First-principles data

| Compound | System | Functional | Remark | min. d(Hf–Rh), adsorbate Hf to surface Rh [Å] |
|---|---|---|---|---|
| HfCp(NMe2)3 adsorbed on bare Rh(111) | coverage 1.01 per nm², intact | vdW-DF2 | partly dissociated, with a bond stretched by over 18% | 2.69 |